We ran HSE06 hybrid DFT on ordered Ta0.5Nb0.5Se2 (C2/m) and found that its calculated band gap is 0.00 eV.

When AuAgTe (C2/m) is calculated with HSE06 hybrid DFT, the calculated band gap is 0.00 eV.

We ran r²SCAN+rVV10 on C7H12O10PbS (P-1) and found that its calculated band gap is 3.55 eV.

When PrFeGe2O7 (P21/c) is calculated with r²SCAN+U (remark: 4f levels left out), the calculated band gap is 2.95 eV.